Calculated properties

compound	symmetry	system	theory	remark	ordinary Hall coefficient for B ∥ a and ωcτ ≪ 1 at 295 K (RH < 0 for electrons) [×10⁻¹⁰ m³/C]	initial slope dρ_H/dB of the ordinary Hall resistivity at 295 K for B ∥ c (negative if electron-like) [×10⁻¹⁰ m³/C]	ordinary ⟨RH⟩ (295 K, B → 0, orientation average) [×10⁻¹⁰ m³/C]
PtLuP	P-6m2, #187	r2SCAN structure	LAK + Boltzmann transport with a constant relaxation time	the same calculation in r2SCAN missed its lab check on Hall coefficients for a constant mean free path; the lattice has imaginary phonons at 295 K in one or more functionals; a component's sign depends on the scattering that is assumed	0.310	13.7	4.78